As2SO2 in No. 5 by SevenNet-l3i5+D3(BJ) (machine-learned potential) (remark: doubtful: the cell and its end members may not have kept one structure) → energy relative to the composition-weighted average of As2O3 and As2S3 in their C2 forms 47.14 meV atom⁻¹